1. ZnAg3V2 (P4/mmm, no. 123): optB88-vdW (remark: not the ground state; doubtful) density of electronic states g(E) within roughly 0.2 eV on either side of the Fermi level 1.122 states/eV per atom
2. AgGeSiP3 (Cm): DFT-r2SCAN formation energy per atom -0.08 eV/atom
3. Mo2V (I4/mmm, no. 139): rev-vdW-DF2 lowest optical phonon frequency at Γ (imaginary shown as negative) 201.6 cm^-1
4. RuN2 (Pnnm, no. 58), uniaxial strain ∥ [001]: +4.5%, transverse dimensions constant: SCAN strain-induced change in total energy 23.87 meV/atom, applied uniaxial stress (σ > 0 for tension) 18.12 GPa
5. CuPtAg4 (C2/m): DFT-HSE06 formation energy per atom 0.01 eV/atom
6. BaO (P4_2/mnm, no. 136): WC (remark: doubtful: it includes the strain energy of another functional's geometry) energy relative to the rock-salt phase 73.90 meV/atom
7. As2O3 (Fdd2, no. 43): HSE06+BSE ground-state direct-exciton binding energy 1.071 eV, lowest bright exciton energy 4.085 eV, refractive index at 589 nm including excitonic effects 2.063 [experiment: As2O3 (arsenolite, Fd-3m): refractive index = 1.748 (single crystal, at 671 nm)]
8. Ba4AsBr5 (Immm, no. 71): DFT-PBEsol (remark: doubtful) direction-averaged hole mass mh (harmonic mean) 2.274 mₑ